orthorhombic Zr$_2$NiSi$_3$ [#69] | DFT (r2SCAN) | resistivity–mean free path product along the worst axis: 56.7 ×10⁻¹⁶ Ω m²
ScTaNi4Al2 [P4/mmm] | DFT (r2SCAN) | mean Bader charge on scandium atoms: 1.53 e | mean Bader charge on tantalum atoms: 1.18 e | mean Bader charge on nickel atoms: -1.35 e | mean Bader charge on aluminum atoms: 1.35 e
monoclinic FeCuZn$_4$ [#12] | DFT (r2SCAN) | V$_{zz}$ at the Fe nucleus: -4.44 ×10²¹ V/m² | EFG asymmetry parameter η at the Fe site: 0.47 | V$_{zz}$ at the Cu nucleus: -1.54 ×10²¹ V/m² | EFG asymmetry parameter η at the Cu site: 0.61 | absolute value of the nuclear quadrupole coupling constant of copper: 8.17 MHz | highest nuclear quadrupole resonance frequency of copper: 4.33 MHz
rhombohedral Ni$_3$Pd$_3$Pt [#148] | DFT (r2SCAN) | relative change in magnetic moment per unit volumetric strain, (dM/M)/(dV/V): 0.27 | bulk modulus: 193 GPa
orthorhombic La$_2$PdAg [#38] | DFT (r2SCAN) | ΔH$_f$: -0.53 eV/atom
triclinic Li$_2$AgPtCl$_8$ [#2] | DFT (r2SCAN) | volume: 23.6 Å3/atom
rhombohedral YGaO$_3$ [#167] | r²SCAN+SOC | valence-band spin splitting: 0.00 meV | linear-in-k valence-band spin-splitting parameter: 0.00 eV Å | magnitude of the conduction-band spin splitting: 0.00 meV | spin-splitting coefficient α for conduction electrons: 0.00 eV Å
orthorhombic CuFeRhO$_4$ [#20] | r²SCAN+U | closest Cu–O contact distance: 1.96 Å | closest Fe–O contact distance: 2.02 Å | closest Rh–O contact distance: 2.04 Å
tetragonal MnPd$_4$Au$_4$ [#139] | DFT (r2SCAN) | ΔH$_f$: -0.23 eV/atom
monoclinic Au(AsF$_6$)F [#14] | r²SCAN+rVV10 | ΔE to next VB (same spin): 0.00 eV
B19 MoRh [Pmma] | DFT (r2SCAN) | average Bader volume of Mo: 13.4 Å3 | average Bader volume of Rh: 15.5 Å3
VSe2Br2 [P-1] | r²SCAN+rVV10 | magnetic moment: 0.00 μ_B/atom
orthorhombic Sr$_4$Cu$_3$Si [#25] | DFT (r2SCAN) | average Bader volume of Sr: 23.6 Å3 | average Bader volume of Cu: 32.0 Å3 | average Bader volume of Si: 36.0 Å3
NaLiTiN2 [C2/m] | DFT (r2SCAN) | average Bader volume of Na: 9.7 Å3 | average Bader volume of Li: 2.8 Å3 | average Bader volume of Ti: 9.4 Å3 | average Bader volume of N: 20.7 Å3
C16H14Cl2O3 [P21] | r²SCAN+rVV10 | volume: 9.6 Å3/atom
LaAg8In3 [P3m1] | DFT (r2SCAN) | volume: 20.6 Å3/atom
tetragonal Ti$_4$CrTc$_5$ [#123] | DFT (r2SCAN) | ω$_p$: 5.54 eV | r.m.s. Fermi speed: 4.69 ×10⁵ m/s | resistivity–mean free path product (ρλ): 8.53 ×10⁻¹⁶ Ω m² | min. plasma freq.: 4.37 eV | max. plasma freq.: 6.05 eV | resistivity × MFP along the best axis: 7.42 ×10⁻¹⁶ Ω m²
rhombohedral La$_3$Pd$_7$Ag$_2$ [#166] | DFT (r2SCAN) | interband part of Im ε(ω) at a photon energy of 0.5 eV: 74 | interband part of Im ε(ω) at a photon energy of 0.75 eV: 51 | interband part of Im ε(ω) at a photon energy of 1 eV: 31 | interband part of Im ε(ω) at a photon energy of 1.25 eV: 28 | interband part of Im ε(ω) at a photon energy of 1.5 eV: 27 | interband part of Im ε(ω) at a photon energy of 2 eV: 20
triclinic Tl$_2$SiS$_3$ [#2] | r²SCAN+SOC | valence-band spin splitting: 0.00 meV | linear-in-k valence-band spin-splitting parameter: 0.00 eV Å | magnitude of the conduction-band spin splitting: 0.00 meV | spin-splitting coefficient α for conduction electrons: 0.00 eV Å
tetragonal MgNi$_2$Al$_9$ [#141] | DFT (r2SCAN) | volume: 15.6 Å3/atom
monoclinic BiVO$_3$ [#14] | r²SCAN+U | 11 component of the elastic stiffness tensor in Voigt notation: 260 GPa | 12 component of the elastic stiffness tensor in Voigt notation: 145 GPa | 13 component of the elastic stiffness tensor in Voigt notation: 128 GPa | 22 component of the elastic stiffness tensor in Voigt notation: 264 GPa | 23 component of the elastic stiffness tensor in Voigt notation: 128 GPa | 33 component of the elastic stiffness tensor in Voigt notation: 284 GPa
trigonal Mn$_2$RhO$_6$ [#162] | r²SCAN+U+rVV10 | E$_{hull}$: 161 meV atom⁻¹ | ρ: 5.31 g/cm^3
triclinic FeTi$_3$Sn$_2$(PO$_4$)$_6$ [#1] | r²SCAN+U | width of the fully spin-polarized energy window below the VBM: 1.53 eV | CBM offset between the two spin channels: 0.02 eV
hexagonal LiLa$_3$SnS$_7$ [#173] | DFT (r2SCAN) | basal-plane hole effective mass: 1.9 mₑ | hole mass parallel to the c-axis: 0.48 mₑ
orthorhombic Zr$_2$CuN [#63] | DFT (r2SCAN) | interband part of Im ε(ω) at a photon energy of 3 eV: 10 | interband part of Im ε(ω) at a photon energy of 5 eV: 8.5
monoclinic ordered CdSnSb$_{1.5}$P$_{0.5}$ [#5] | r²SCAN+rVV10 | modulus of elasticity in shear: 22.0 GPa | Young's modulus E: 57.5 GPa | Poisson's ratio σ: 0.31 | ρ: 5.60 g/cm^3 | bulk modulus: 49.2 GPa | universal anisotropy index A^U: 0.68
cubic V$_2$MoRu [#225] | DFT (r2SCAN) | mean Bader charge on vanadium atoms: 0.93 e | mean Bader charge on molybdenum atoms: -0.40 e | mean Bader charge on ruthenium atoms: -1.45 e
monoclinic La$_3$Ir$_2$In$_3$ [#12] | DFT (r2SCAN) | DOS at the Fermi level (SOC included): 0.46 per eV per atom
triclinic Ba(AsF$_6$)$_2$ [#2] | r²SCAN+rVV10 | volume: 13.0 Å3/atom
orthorhombic SrAgScSe$_2$S [#63] | DFT (r2SCAN) | m$_e$* along a: 0.48 mₑ | electron effective mass along [010]: 1.3 mₑ | effective electron mass in the c direction: 1.8 mₑ
tetragonal Mg$_3$PdAu$_2$ [#123] | DFT (r2SCAN) | mean interband ε″ (800–2500 nm): 30
RbCuPaTe3 [Cmcm] | r²SCAN+rVV10 | E$_{hull}$: 0.0 meV atom⁻¹ | atomization energy per atom: 4.20 eV/atom | ρ: 6.34 g/cm^3 | DFT+SOC formation energy: -0.973 eV/atom